Calculated properties

Crystal	Space group	System	Theory	Remark	Result
AlAg2Ba	P63/mmc	-	r²SCAN	-	V/N 26.9 Å3/atom
Sn2SSe3	P-1	-	PET-OMat-S+D3(BJ) (machine-learned potential)	-	bulk modulus B0 38 GPa
Mo2SSe3	P3m1	-	DFT-LDA	-	theoretical widest DOS gap near the Fermi level EF 0.745 eV; theoretical HOMO-LUMO energy gap ΔEHL 0.745 eV
Cu3MgCa2As4	P-4m2	substitutional zinc on the copper site (4-fold site), 1/12 substitution	AM05	-	electronic density of states near the Fermi level (within about 0.4 eV) 0.140 states/eV per atom
HfO2	-	thin (110)-oriented layer, approximately 11 Å thick, with S on the outermost O sites	HSE	-	theoretical Eg (direct) 0.689 eV
Ga6N5Sb	Pm	neutral nitrogen vacancy (site 5 of 5), 24 atoms per supercell, pure elements as reference	MACE-MPA-0 (machine-learned potential)	-	defect formation enthalpy ΔHf 1.89 eV
SrAsH	P21/m	substitutional silicon on the arsenic site, 1/16 substitution	PBE0	doubtful	theoretical widest DOS gap near the Fermi level EF 1.156 eV
RhFe4Nb	F-43m	substitutional manganese on the niobium site, 1/4 substitution	GGA-PBEsol	doubtful	a 6.599 angstrom; average bond length at the dopant site (16 nearest neighbors) 2.739 angstrom; relative change in volume per atom -1.106 %
Pd5V	Cmmm	(010) face, t_film = 11.4 Å	r²SCAN+rVV10	-	net magnetic moment μ 0.20 μB per atom
Cu2GeSTe2	Imm2	-	GGA-PBEsol	-	formation energy from the elements -0.13 eV atom⁻¹
2H delafossite CuYO2	-	substitutional silicon on the copper site, 1/8 substitution	r²SCAN	-	net spin magnetisation per cell 1 μB; max. atomic spin moment ms 0.084 μB
zinc blende ZnPo	-	neutral antisite polonium on the zinc sublattice, 32-atom supercell	HSE	-	theoretical widest DOS gap near the Fermi level EF 0.672 eV; theoretical HOMO-LUMO energy gap ΔEHL 0.000 eV
OsLiF6	R-3	-	HISS	-	net magnetic moment μ 0.38 μB per atom
Au2RhSc	I-4m2	(100) face, t_film = 6.1 Å	SG4	-	electronic density of states near the Fermi level (within about 0.2 eV) 0.577 states/eV per atom
ZrNbCAs	P-3m1	(11-20) surface, 6.7 Å film	BEEF-vdW	-	electronic density of states near the Fermi level (within about 0.2 eV) 0.435 states/eV per atom
Ga5In2As2Sb5	Imm2	substitutional tellurium on the arsenic site, 1/4 substitution	MACE-MPA-0 (machine-learned potential)	-	energy of substitution 0.02 eV
double perovskite CaBa2TeO6	-	(110) face, t_film = 8.9 Å	HISS+SOC	-	ionization potential (IP) 6.98 eV
CaCuBi	Pnma	(010) surface, 11.5 Å film	PBEsol+D3(BJ)	-	CBM depth below vacuum 3.13 eV
La4Ge3	I-43d	substitutional bismuth on the germanium site, 1/12 substitution	HSE12	doubtful	electronic density of states near the Fermi level (within about 0.4 eV) 0.431 states/eV per atom
Ti3Se2	I4/mmm	2D form, 2-layer stack	DFT-LDA	-	theoretical band gap 0.00 eV
ZrTiSi	I4/mmm	(001) surface, 7.3 Å film	GGA-PBEsol	-	surface energy per unit area 1.96 J/m²
mu-phase Ni6Ta7	-	(10-11) face, t_film = 4.2 Å	MACE-MPA-0 (machine-learned potential)	-	surface energy per unit area 2.72 J/m²
ZnBa2O3	C2/c	substitutional sulfur on the oxygen site (site 3 of 4), 1/12 substitution	r²SCAN	-	energy of substitution 1.77 eV
Pt7Sc	Fm-3m	neutral platinum vacancy (next to 12 Pt), supercell of 32 atoms, under scandium-rich conditions	PET-OMat-S (machine-learned potential)	-	defect formation enthalpy ΔHf 0.72 eV